Calculated properties

According to mBEEF, Cr4ZrSe8 (space group P-3m1) has a total magnetic moment per atom of 0.89 μB/atom.
According to TASK, Fe$_7$Pt$_2$Ni$_5$ (space group P4/mmm) has a total magnetic moment per atom of 1.81 μB/atom.